Task: estimate the transition-state theory on r²SCAN+rVV10 result for the reaction Hf(MeCp)2Me(OMe) → Hf(MeCp)2(OMe)* + Me* (Hf(MeCp)2Me(OMe) = methoxo(methyl)bis(methylcyclopentadienyl)hafnium) on bare amorphous HfO2 (1.19 nm² cell, gas at 10 Pa) (remark: this method missed its lab check on sticking probabilities; crowded by its periodic images; no saddle was found; one patch of a glass that a learned potential made; the adsorbed molecule has a nearly broken bond).
Answer: log10 of the forward rate per site in s⁻¹, ignoring the reverse reaction (250 °C) 4.1